DFT results

1. AuCo4In3 (P-6m2): DFT (r2SCAN) density of states N(E) averaged over approximately EF ± 0.2 eV 0.680 states/eV per atom, near-EF spin polarization -56.66 %, largest atomic spin magnetic moment 2.145 Bohr magnetons
2. PtAuZn2Ge2 (R3m): DFT (PBE) density of states N(E) averaged over approximately EF ± 0.2 eV 0.348 states/eV per atom
3. AlBNP (P3m1): TPSS density of states N(E) averaged over approximately EF ± 0.2 eV 0.203 states/eV per atom
4. rock-salt TaC: DFT (PBEsol) density of states N(E) averaged over approximately EF ± 0.2 eV 0.312 states/eV per atom, mean Fermi velocity ⟨vF⟩ 9.633 10⁵ m/s, isotropic shear modulus μ (Hill approximation) 229.0 GPa, VRH-averaged elastic modulus E 562.9 GPa, elastic stiffness c11 775.3 GPa, elastic stiffness c12 131.6 GPa; vs measured: shear modulus = 220 GPa (B1, 300 K), Young's modulus = 560 GPa, C11 = 550 GPa (B1, single crystal, neutron data), C12 = 150 GPa (B1, single crystal, neutron data)
5. NaBaIn2GaP4 (P-42m), -4.5% uniaxial strain along [001], other dimensions held: PBEsol+D3(BJ) (remark: doubtful) density of states N(E) averaged over approximately EF ± 0.2 eV 0.047 states/eV per atom
6. MgCu3S4 (P4mm), at 4 GPa: PBE+D3(BJ) density of states N(E) averaged over approximately EF ± 0.2 eV 0.339 states/eV per atom
7. CoNiAl2 (P4/mmm): DFT (PBE) density of states N(E) averaged over approximately EF ± 0.2 eV 0.458 states/eV per atom, mean Fermi velocity ⟨vF⟩ 4.923 10⁵ m/s, near-EF spin polarization 21.98 %, largest atomic spin magnetic moment 0.529 Bohr magnetons
8. InAuPdSn (P3m1): DFT (PBEsol) density of states N(E) averaged over approximately EF ± 0.2 eV 0.503 states/eV per atom, mean Fermi velocity ⟨vF⟩ 7.985 10⁵ m/s, Drude plasma energy ħω_p averaged over directions 7.112 eV, basal-plane Drude plasma energy ħω_p 7.726 eV, c-axis Drude plasma frequency 5.691 eV, ρ × λ (directional average) 9.457 10⁻¹⁶ Ω m²